formula; system; theory; remark; normal stress (at 0% strain) [GPa]; normal stress (at 3% strain) [GPa]; normal stress (at 6% strain) [GPa]; normal stress (at 9% strain) [GPa]; normal stress (at 12% strain) [GPa]; normal stress (at 15% strain) [GPa]
perfect crystal of fcc Ir; tensile test along the (210) normal at 0 K with fixed in-plane lattice parameters and no shear, slip prevented by using the smallest cell, tension taken as positive; RPBE; -; -0.1; 15.6; 27.2; 35.2; 39.9; 42.0
interstitial B at the Σ9 (221)[1-10] symmetric tilt grain boundary in CsCl-type NiAl; GB doped with 1 B per 0.25 nm², tension along z (GB normal) at 0 K, εxx = εyy = 0, 56-site bicrystal, min. width 4.0 Å, inter-GB distance 14 Å, εzz referred to the undoped bicrystal length, σzz > 0 for tension; r²SCAN; a lower structure of the boundary may exist; -7.1; 1.2; 7.7; 12.5; 15.6; 17.7